Relaxed structures from a DFT study of these cases:
- a 2-atom Bi cluster on bare ZrN(100)
- a single Bi adatom on bare ZrN(100)
- a 3-atom Bi cluster on bare ZrN(100)
- a 4-atom Bi cluster on bare ZrN(100)
- a 5-atom Bi cluster on bare ZrN(100)
- a 6-atom Bi cluster on bare ZrN(100)

They can include metastable forms and reference structures, such as a clean host or a free molecule. Learned potentials proposed many of the starting structures, and made any amorphous part.

A slab (Bi6N52Zr52), relaxed in RPBE with the first 52 atoms held:
110
Lattice="11.6696 0 0 0 11.6696 0 0 0 25.4" pbc="T T F"
N 0 0 2
Zr 2.244 0.449 2
N 4.488 0.898 2
Zr 6.732 1.346 2
N 8.977 1.795 2
Zr 11.221 2.244 2
N 1.795 2.693 2
Zr 4.04 3.142 2
N 6.284 3.591 2
Zr 8.528 4.04 2
N 10.772 4.488 2
Zr 1.346 4.937 2
N 3.591 5.386 2
Zr 5.835 5.835 2
N 8.079 6.284 2
Zr 10.323 6.732 2
N 0.898 7.181 2
Zr 3.142 7.63 2
N 5.386 8.079 2
Zr 7.63 8.528 2
N 9.874 8.977 2
Zr 0.449 9.425 2
N 2.693 9.874 2
Zr 4.937 10.323 2
N 7.181 10.772 2
Zr 9.425 11.221 2
Zr 0 0 4.289
N 2.244 0.449 4.289
Zr 4.488 0.898 4.289
N 6.732 1.346 4.289
Zr 8.977 1.795 4.289
N 11.221 2.244 4.289
Zr 1.795 2.693 4.289
N 4.04 3.142 4.289
Zr 6.284 3.591 4.289
N 8.528 4.04 4.289
Zr 10.772 4.488 4.289
N 1.346 4.937 4.289
Zr 3.591 5.386 4.289
N 5.835 5.835 4.289
Zr 8.079 6.284 4.289
N 10.323 6.732 4.289
Zr 0.898 7.181 4.289
N 3.142 7.63 4.289
Zr 5.386 8.079 4.289
N 7.63 8.528 4.289
Zr 9.874 8.977 4.289
N 0.449 9.425 4.289
Zr 2.693 9.874 4.289
N 4.937 10.323 4.289
Zr 7.181 10.772 4.289
N 9.425 11.221 4.289
N 11.666 0.001 6.648
Zr 2.244 0.442 6.623
N 4.49 0.901 6.637
Zr 6.732 1.36 6.624
Zr 11.207 2.261 6.614
Zr 4.052 3.148 6.612
Zr 8.529 4.085 6.635
Zr 1.321 4.951 6.612
Zr 5.873 5.844 6.619
N 8.081 6.286 6.634
Zr 10.293 6.72 6.638
Zr 3.146 7.63 6.612
Zr 7.643 8.49 6.623
Zr 0.44 9.405 6.625
N 2.693 9.867 6.641
Zr 4.944 10.319 6.621
Zr 9.425 11.208 6.625
N 8.975 1.808 6.685
N 1.792 2.699 6.676
N 6.289 3.601 6.679
N 10.768 4.491 6.693
N 3.597 5.389 6.702
N 0.891 7.173 6.712
N 5.392 8.077 6.675
N 9.87 8.965 6.684
N 7.186 10.762 6.667
Zr 4.487 0.895 8.835
N 1.396 4.906 8.798
N 5.842 5.851 8.814
N 7.631 8.509 8.847
Zr 2.699 9.882 8.841
Zr 0.003 11.649 8.839
Zr 8.986 1.782 8.873
N 11.217 2.244 8.926
Zr 1.793 2.683 8.866
N 4.032 3.151 8.946
N 8.505 4.056 8.851
Zr 3.594 5.388 8.904
N 10.274 6.712 8.864
N 3.157 7.635 8.939
Zr 7.179 10.797 8.858
N 2.239 0.452 9.01
N 6.737 1.353 8.995
Zr 6.284 3.598 8.969
Zr 0.915 7.194 8.992
Zr 5.406 8.091 8.951
Zr 9.85 8.952 8.965
N 0.447 9.407 9.003
N 4.946 10.326 8.989
N 9.425 11.228 8.979
Zr 10.759 4.537 9.088
Zr 8.036 6.278 9.551
Bi 0.958 5.457 11.599
Bi 9.483 4.232 11.979
Bi 6.458 4.51 12.018
Bi 6.186 7.535 12.048
Bi 9.067 8.464 12.013
Bi 10.59 6.441 13.704

A slab (Bi6N52Zr52), relaxed in PBEsol with the first 52 atoms held:
110
Lattice="11.6696 0 0 0 11.6696 0 0 0 25.4" pbc="T T F"
N 0 0 2
Zr 2.244 0.449 2
N 4.488 0.898 2
Zr 6.732 1.346 2
N 8.977 1.795 2
Zr 11.221 2.244 2
N 1.795 2.693 2
Zr 4.04 3.142 2
N 6.284 3.591 2
Zr 8.528 4.04 2
N 10.772 4.488 2
Zr 1.346 4.937 2
N 3.591 5.386 2
Zr 5.835 5.835 2
N 8.079 6.284 2
Zr 10.323 6.732 2
N 0.898 7.181 2
Zr 3.142 7.63 2
N 5.386 8.079 2
Zr 7.63 8.528 2
N 9.874 8.977 2
Zr 0.449 9.425 2
N 2.693 9.874 2
Zr 4.937 10.323 2
N 7.181 10.772 2
Zr 9.425 11.221 2
Zr 0 0 4.289
N 2.244 0.449 4.289
Zr 4.488 0.898 4.289
N 6.732 1.346 4.289
Zr 8.977 1.795 4.289
N 11.221 2.244 4.289
Zr 1.795 2.693 4.289
N 4.04 3.142 4.289
Zr 6.284 3.591 4.289
N 8.528 4.04 4.289
Zr 10.772 4.488 4.289
N 1.346 4.937 4.289
Zr 3.591 5.386 4.289
N 5.835 5.835 4.289
Zr 8.079 6.284 4.289
N 10.323 6.732 4.289
Zr 0.898 7.181 4.289
N 3.142 7.63 4.289
Zr 5.386 8.079 4.289
N 7.63 8.528 4.289
Zr 9.874 8.977 4.289
N 0.449 9.425 4.289
Zr 2.693 9.874 4.289
N 4.937 10.323 4.289
Zr 7.181 10.772 4.289
N 9.425 11.221 4.289
Zr 11.208 2.258 6.549
Zr 1.323 4.95 6.55
N 11.668 0.001 6.59
Zr 2.245 0.443 6.558
N 4.49 0.9 6.58
Zr 6.731 1.36 6.556
N 8.974 1.804 6.626
N 1.792 2.697 6.617
Zr 4.05 3.147 6.551
N 6.287 3.599 6.615
Zr 8.527 4.084 6.567
N 10.77 4.489 6.624
N 3.595 5.388 6.633
Zr 5.869 5.843 6.559
N 8.08 6.286 6.639
Zr 10.296 6.723 6.569
N 0.895 7.175 6.64
Zr 3.148 7.63 6.552
N 5.393 8.078 6.613
Zr 7.643 8.489 6.563
N 9.872 8.968 6.619
Zr 0.442 9.407 6.559
N 2.693 9.869 6.583
Zr 4.943 10.32 6.556
N 7.187 10.764 6.607
Zr 9.426 11.209 6.556
Zr 4.486 0.894 8.733
N 8.507 4.022 8.741
N 1.407 4.902 8.698
N 5.807 5.847 8.711
N 10.305 6.711 8.741
Zr 2.699 9.879 8.738
Zr 0.005 11.651 8.736
Zr 8.985 1.791 8.775
N 11.223 2.231 8.808
Zr 1.794 2.687 8.768
N 4.03 3.144 8.835
Zr 6.276 3.586 8.843
Zr 3.597 5.39 8.799
N 3.156 7.64 8.832
Zr 5.399 8.092 8.833
N 7.636 8.545 8.752
Zr 9.859 8.956 8.841
Zr 7.181 10.791 8.752
N 2.24 0.451 8.885
N 6.734 1.346 8.868
Zr 10.766 4.529 8.92
Zr 0.908 7.198 8.859
N 0.451 9.413 8.878
N 4.943 10.328 8.867
N 9.428 11.231 8.855
Zr 8.049 6.268 9.285
Bi 0.911 5.396 11.368
Bi 9.44 4.267 11.679
Bi 6.482 4.543 11.787
Bi 6.267 7.501 11.806
Bi 9.135 8.246 11.757
Bi 10.581 6.307 13.494
